Compound, Method, Remark, Log10 of the rate per molecule in s⁻¹ under 100 Pa of the co-reactant (200 °C), Log10 of the rate per molecule in s⁻¹ under 100 Pa of the co-reactant (300 °C), Log10 of the rate per molecule in s⁻¹ under 100 Pa of the co-reactant (400 °C)
the gas-phase reaction MoCl6 + NH3 → MoCl5(NH2) + HCl, transition-state theory on PBE0-D3(BJ), not checked against measurements; the barrier from the reactants' complex may be much higher, -2.2, -1.3, -0.6
gas-phase reaction TaMe5 + HF → TaMe4F + CH4, transition-state theory on PBE0-D3(BJ), not checked against measurements; the reactants first form a complex; the barrier from the reactants' complex may be much higher, 3.0, 2.9, 2.8